- aluminium arsenide (AlAs), (10-10) surface slab, approximately 14 Å thick, with P on the outermost As sites: DFT (LDA) computed energy gap 1.51 eV
- lithium hydride (LiH) (Fm-3m), (001) surface, 22.1-Å-thick slab: rSCAN computed energy gap 2.79 eV
- Al2InGa9Se3S9 (P31m): r2SCANh computed energy gap 2.28 eV
- nickeline (nickel monoarsenide), (11-20) surface, 11.0-Å-thick slab: DFT (PBEsol) computed energy gap 0.00 eV [experiment: bulk NiAs (niccolite, P63/mmc): band gap = 0 eV (metallic, no gap)]